Compound  Symmetry  Case  Functional  Remark  Result  observed
2H-WSe<sub>2</sub>  -  neutral vacancy on the W sublattice, biaxial ε<sub>∥</sub> = +0.5% on (0001), 24 atoms/cell  rev-vdW-DF2  -  mean outward shift of the defect site's first shell of neighbours -0.029 Å; largest shift of a host atom 0.057 Å  -
Li  P-3m1  Ga substituting for Li, 1 in 72  r2SCAN  -  density of states within about 0.4 eV of the Fermi level 0.420 states/eV per atom  -
rock-salt LiBr  Fm-3m  -  HSE06@PBE  -  calculated smallest direct gap 6.099 eV  band gap = 7.95 eV (NaCl structure)
In<sub>3</sub>Al<sub>2</sub>P<sub>2</sub>As<sub>3</sub> (11-20) surface  R3m  4.1 Å thick  PBEsol  -  ionization energy 5.46 eV  -
HfNbC2  P-6m2  (11-20) surface, 4.8 Å film  PBEsol  -  density of states within about 0.2 eV of the Fermi level 0.679 states/eV per atom  -
NaLaOSe (11-20) surface  R3m  16.0 Å thick  r2SCAN  doubtful: it includes the strain energy of another functional's geometry  surface energy 0.43 J/m²  -
Mo<sub>3</sub>CrN<sub>4</sub> (10-10) surface  P-3m1  7.3 Å thick  r2SCAN  doubtful  calculated band gap 0.00 eV  -
Ga<sub>3</sub>AlAs<sub>3</sub>Sb  Amm2  substitutional Cd impurity at the Al site, 1 out of 4  LDA  doubtful: it includes the strain energy of another functional's geometry  substitution energy 1.01 eV  -
CuPt-ordered InGaSb<sub>2</sub> (11-20) surface  -  9.1 Å thick  PBE+D3  -  ionization energy 4.59 eV  -
CoNiSi4  P4/nmm  (100) surface, 7.5 Å film  PBEsol  -  density of states within about 0.2 eV of the Fermi level 0.409 states/eV per atom  -
Al<sub>5</sub>InGa<sub>2</sub>P<sub>6</sub>As<sub>2</sub>  P1  neutral Cu interstitial, 32-atom simulation cell, with respect to the elemental phases  LDA  doubtful: it includes the strain energy of another functional's geometry  formation energy 1.84 eV  -
AlInPAs  Cm  -  PBEsol  doubtful  static dielectric constant 12.8  -
WSSe  R3m  sheet, 3 layers  LDA  doubtful  electron affinity 3.56 eV  -
TiSnS<sub>2</sub>Se<sub>2</sub>  Pm  2D sheet, 2-layer  PBE+D3(BJ)  doubtful  work function 5.74 eV  -
NbRh (110) surface  P4/mmm  8.0 Å thick  PBEsol  -  density of states within about 0.2 eV of the Fermi level 1.159 states/eV per atom  -
Ga<sub>2</sub>AlP<sub>3</sub>  P3m1  neutral vacancy on the P sublattice (next to 3 Al and 1 Ga), cell size N<sub>atoms</sub> = 24  HSE06+D3(BJ)  -  calculated widest gap near the Fermi level 0.890 eV; calculated gap between filled and empty levels 0.000 eV  -